Calculated properties

Compound & Space group & Case & Method & Result \\
\hline
monoclinic CuWO$_3$F$_2$ & P2$_1$/m, No. 11 & - & r2SCAN & lattice vibrational free energy at 50 K 66 meV atom⁻¹; lattice vibrational free energy at 100 K 63 meV atom⁻¹; lattice vibrational free energy at 200 K 53 meV atom⁻¹; lattice vibrational free energy at 298 K 34 meV atom⁻¹; lattice vibrational free energy at 600 K -60 meV atom⁻¹; lattice vibrational free energy at 1000 K -239 meV atom⁻¹ \\
Mn5SnO12 & C2/m & at 600 K & r2SCAN+U+rVV10 & 50% thermal conductivity accumulation frequency 154 cm-1; 90% thermal conductivity accumulation frequency 319 cm-1 \\